Task: estimate the DFT (r2SCAN) result for a Ga atom (bonded to 4 O; to 5 O without the defect; 2.44 Å from the defect) at interstitial H (charge -1; as a hydroxyl; nearest metals Ga at 2.4 Å, Ga at 2.4 Å, Zn at 2.5 Å, In at 3.1 Å and In at 3.2 Å) in a-InGaZnO4 model prepared by cooling at 3 K/ps (remark: such values missed their lab check; a learned potential made the glass; metals trap two of the electrons, and in HSE06 such forms are almost never as stable as charge +1; includes a lasting rearrangement of the glass).
Answer: ⁷¹Ga quadrupole coupling C_Q (eQV_zz/h) 25.7 MHz and asymmetry parameter η of the electric field gradient tensor 0.20